Crystal & Space group & Case & Functional & Result \\
\hline
AlB2-type magnesium diboride & - & face: (0 0 1) & r2SCAN+rVV10 & mean surface energy of the equilibrium morphology 2.17 J/m2; area fraction of the dominant facet family in the Wulff shape 41 %; flatness of the Wulff construction 1.13; elongation of the equilibrium crystal habit 1; particle sphericity from the Wulff construction 0.96; energy of formation for a particle 5 nanometres in size -0.026 eV per atom \\
Na8UO6 & R-3 & (10-17) surface & r²SCAN & surface energy γ 0.30 J/m2 \\
LuY$_2$CuO$_6$ & Cmme, no. 67 & - & r²SCAN & V/N 12.7 Å³ per atom \\
RaTa$_2$Se$_4$ & Pbcm, no. 57 & - & r2SCAN+rVV10 & bulk modulus B$_0$ 70 GPa \\
LiGdMgN2 & P3m1 & - & r²SCAN & shear modulus 96 GPa; Young's modulus (Y) 231 GPa \\
CsIr$_2$Al$_9$ & P4/mbm, no. 127 & - & r²SCAN & formation energy per atom -0.38 eV per atom \\
(001) Pt$_4$B surface & P4/nmm, no. 129 & - & r²SCAN & r²SCAN adsorption energy of O -0.10 eV; r²SCAN adsorption energy of C 1.66 eV; r2SCAN-calculated ΔΔE_ads(C − O) 1.76 eV \\
CdAl$_2$GeAs$_4$ & I$\bar{4}$2m, no. 121 & - & r2SCAN+rVV10 & computed bandgap energy 1.38 eV \\
Ni$_3$Rh$_3$O$_8$ & P4$_3$32, no. 212 & - & r²SCAN & formation energy per atom -0.99 eV per atom \\
CrSi$_{63}$ & P$\bar{4}$3m, no. 215 & - & r²SCAN & ρ$_{calc}$ 2.34 g/cm³; energy relative to the most stable decomposition products 50 meV/atom; cohesive energy per atom 4.61 eV per atom \\
hexagonal GaWO6H3 & No. 173 & (31-40)-oriented surface & r2SCAN+rVV10 & surface energy γ 0.74 J/m2 \\
Th$_2$Tc$_3$CoSi$_4$ & Ccce, no. 68 & - & r²SCAN & mean energy for a set of vacant lattice sites 2.42 eV \\